Simulation summary

Formula, Space group, Case, Theory, Average volume per atom [A^3/atom]
ScGaAl2N4, Pm, -, mBEEF, 11.5
Ga2TeS, P63mc, at p = 2 GPa, rVV10, 25.5